{"formula": "reaction [Cd(H2O)7]²⁺ + NH2OH ⇌ [Cd(NH2OH)(H2O)5]²⁺ + 2 H2O in aqueous solution", "case": "ligand, in any protonation state: hydroxylamine", "xc": "r2SCAN-D4/SMD//B3LYP-D4 with 12 explicit outer waters", "remark": "the same calculation in ωB97M-V/SMD missed its lab check; the method's mean absolute error on like measurements is 1.9 log units", "log10 of the association constant at 25 °C": 3.1}
{"formula": "[TiCl2(H2O)4]²⁺ + Cl⁻ = [TiCl3(H2O)3]⁺ + H2O in aqueous solution", "xc": "PBE0-D3(BJ)/SMD//B3LYP-D4 with no outer waters", "remark": "the same calculation in ωB97M-V/SMD missed its lab check; the method's mean absolute error on like measurements is 8.8 log units", "log10 of the association constant at 25 °C": 16.6}